First-principles data

We ran r²SCAN+rVV10 with HSE06 band edges on hexagonal LiO (11-20) contacted by hexagonal V2AlC (0001) (remark: this method failed a lab check: a barrier's change between two metals on one substrate) and found that its Ec − EF at the interface is 1.57 eV and its EF − Ev at the interface is 2.79 eV.
We ran r²SCAN+rVV10 with HSE06 band edges on tetragonal CaO2 (001) contacted by cubic ZrN (100) (remark: this method failed a lab check: a barrier's change between two metals on one substrate) and found that its Ec − EF at the interface is 4.43 eV and its EF − Ev at the interface is 0.676 eV.
We ran r²SCAN+rVV10 with HSE06 band edges on P63/mcm Y5Si3(10-10) on R-3 Ba2BiSbO6(10-14) (remark: this method failed a lab check: a barrier's change between two metals on one substrate) and found that its Ec − EF at the interface is 1.27 eV and its EF − Ev at the interface is 1.43 eV.
When monoclinic MgV2O6 (001) contacted by hexagonal Pt2Ge (10-10) is calculated with r²SCAN+rVV10 with HSE06 band edges (remark: this method failed a lab check: a barrier's change between two metals on one substrate), the Ec − EF at the interface is 0.745 eV and the EF − Ev at the interface is 3.24 eV.
When SiC (110) (F-43m) contacted by hexagonal Pd2Si (10-10) is calculated with r²SCAN+rVV10 with HSE06 band edges (remark: this method failed a lab check: a barrier's change between two metals on one substrate), the Ec − EF at the interface is 0.589 eV and the EF − Ev at the interface is 1.63 eV.
We ran r²SCAN+rVV10 with HSE06 band edges on P63/mmc Os(0001) on R-3m B6P(10-11) (remark: this method failed a lab check: a barrier's change between two metals on one substrate) and found that its Ec − EF at the interface is 1.63 eV and its EF − Ev at the interface is 1.57 eV.
When cubic BaTe (100) contacted by tetragonal Nb3Si (100) is calculated with r²SCAN+rVV10 with HSE06 band edges (remark: this method failed a lab check: a barrier's change between two metals on one substrate), the Ec − EF at the interface is 0.151 eV and the EF − Ev at the interface is 1.89 eV.
We ran r²SCAN+rVV10 with HSE06 band edges on monoclinic As2Se3 (010) contacted by tetragonal ZrH2 (101) (remark: this method failed a lab check: a barrier's change between two metals on one substrate) and found that its Ec − EF at the interface is 1.53 eV and its EF − Ev at the interface is 0.438 eV.
We ran r²SCAN+rVV10 with HSE06 band edges on Pnma Co2Si(001) on P63mc AlN(11-20) (remark: this method failed a lab check: a barrier's change between two metals on one substrate) and found that its Ec − EF at the interface is 2.82 eV and its EF − Ev at the interface is 2.83 eV.
We ran r²SCAN+rVV10 with HSE06 band edges on Cr (110)/MgF2 (101) and found that its Ec − EF at the interface is 2.85 eV.
When orthorhombic SrBi2Ta2O9 (100) contacted by hexagonal Zr5Al3C (10-10), lattice match 2 is calculated with r²SCAN+rVV10 with HSE06 band edges (remark: this method failed a lab check: a barrier's change between two metals on one substrate), the Ec − EF at the interface is 0.958 eV and the EF − Ev at the interface is 2.78 eV.
When Fm-3m Ag(100) on P63mc KSnAs(10-10) is calculated with r²SCAN+rVV10 with HSE06 band edges (remark: this method failed a lab check: a barrier's change between two metals on one substrate), the Ec − EF at the interface is 0.774 eV and the EF − Ev at the interface is 0.0873 eV.
When Fm-3m NdS(100) on P42/mnm SnO2(110) is calculated with r²SCAN+rVV10 with HSE06 band edges (remark: this method failed a lab check: a barrier's change between two metals on one substrate; 4f levels left out), the Ec − EF at the interface is -0.466 eV and the EF − Ev at the interface is 3.32 eV.
We ran r²SCAN with HSE06 band edges on the TiN/GaAs (110) interface (remark: this method failed a lab check: a barrier's change between two contacts on one III–V crystal; this method failed a lab check: a barrier's change between two nitrides or other such compounds on Si or Ge) and found that its Ec − EF at the interface is 0.435 eV and its EF − Ev at the interface is 0.791 eV. In experiments on TiN on GaAs, the Schottky barrier for electrons is 0.83 eV (n-type).
When tetragonal ZnGa2Se4 (100) contacted by cubic YB12 (100) is calculated with r²SCAN+rVV10 with HSE06 band edges (remark: this method failed a lab check: a barrier's change between two metals on one substrate), the Ec − EF at the interface is 1.35 eV and the EF − Ev at the interface is 1.08 eV.
We ran r²SCAN+rVV10 with HSE06 band edges on trigonal BaMg2P2 (0001) contacted by orthorhombic Fe3C (010), lattice match 2 (remark: this method failed a lab check: a barrier's change between two metals on one substrate) and found that its Ec − EF at the interface is 0.166 eV and its EF − Ev at the interface is 1.59 eV.
When the HfN (100)/1L α-In2Se3 (octahedral In down) junction is calculated with r²SCAN+rVV10 with HSE06 band edges (remark: the sheet didn't stay whole; this method failed a lab check: a barrier's change between two contacts, against spectra), the Ec − EF at the interface is -0.562 eV and the EF − Ev at the interface is 2.10 eV.
When Nb (110)/Sr-terminated SrZrO3 (101) is calculated with r²SCAN+rVV10 with HSE06 band edges, the Ec − EF at the interface is 0.823 eV.
When the Zr5Ge3/Ge (110) interface is calculated with r²SCAN with HSE06 band edges, the Ec − EF at the interface is 0.554 eV and the EF − Ev at the interface is 0.0989 eV.
We ran r²SCAN+rVV10 with HSE06 band edges on cubic AlSb (110) contacted by hexagonal Ru (10-10) (remark: this method failed a lab check: a barrier's change between two metals on one substrate) and found that its Ec − EF at the interface is 0.811 eV and its EF − Ev at the interface is 0.744 eV.
When Rh (001)/MoO3 (100) is calculated with r²SCAN+rVV10 with HSE06 band edges, the Ec − EF at the interface is 0.386 eV.
When monoclinic As2S3 (010) contacted by cubic Al (100) is calculated with r²SCAN+rVV10 with HSE06 band edges (remark: this method failed a lab check: a barrier's change between two metals on one substrate), the Ec − EF at the interface is 1.44 eV and the EF − Ev at the interface is 1.27 eV.
When Fm-3m Co(110) on R3m GeTe(11-20) is calculated with r²SCAN+rVV10 with HSE06 band edges (remark: this method failed a lab check: a barrier's change between two metals on one substrate), the Ec − EF at the interface is 0.392 eV.
When cubic La2O3 (110) contacted by tetragonal WB (001) is calculated with r²SCAN+rVV10 with HSE06 band edges (remark: this method failed a lab check: a barrier's change between two metals on one substrate), the Ec − EF at the interface is 1.85 eV and the EF − Ev at the interface is 3.06 eV.
We ran r²SCAN+rVV10 with HSE06 band edges on cubic LaAlO3 (100) contacted by cubic ZrN (100), lattice match 2 (remark: this method failed a lab check: a barrier's change between two metals on one substrate) and found that its Ec − EF at the interface is 0.292 eV and its EF − Ev at the interface is 4.58 eV.
We ran r²SCAN+rVV10 with HSE06 band edges on orthorhombic InGaN2 (010) [wurtzite (10-10)] contacted by orthorhombic FeAl6 (001) (remark: this method failed a lab check: a barrier's change between two metals on one substrate) and found that its Ec − EF at the interface is 0.148 eV and its EF − Ev at the interface is 1.45 eV.
We ran r²SCAN+rVV10 with HSE06 band edges on Pbcn W2C(101) on Cmcm CaPtO3(010) (remark: this method failed a lab check: a barrier's change between two metals on one substrate) and found that its Ec − EF at the interface is 0.588 eV and its EF − Ev at the interface is 2.52 eV.
When P4/mmm Sr2Nb5O9(001) on I41/amd HfSiO4(110) is calculated with r²SCAN+rVV10 with HSE06 band edges (remark: this method failed a lab check: a barrier's change between two metals on one substrate), the Ec − EF at the interface is 1.43 eV and the EF − Ev at the interface is 5.86 eV.
When rhombohedral NaScO2 (0001) contacted by tetragonal Sn (110) is calculated with r²SCAN+rVV10 with HSE06 band edges (remark: this method failed a lab check: a barrier's change between two metals on one substrate), the Ec − EF at the interface is 4.99 eV and the EF − Ev at the interface is 0.797 eV.
We ran r²SCAN+rVV10 with HSE06 band edges on CoAl (110)/baddeleyite-type HfO2 (−111) and found that its Ec − EF at the interface is 1.98 eV.
When P-6m2 WC(11-20) on I-42d AgGaTe2(101) is calculated with r²SCAN+rVV10 with HSE06 band edges (remark: this method failed a lab check: a barrier's change between two metals on one substrate), the Ec − EF at the interface is 0.653 eV and the EF − Ev at the interface is 0.406 eV.
We ran r²SCAN with HSE06 band edges on NbN on AlP(110) (remark: this method failed a lab check: a barrier's change between two contacts on one III–V crystal; this method failed a lab check: a barrier's change between two nitrides or other such compounds on Si or Ge) and found that its Ec − EF at the interface is 0.550 eV and its EF − Ev at the interface is 1.71 eV.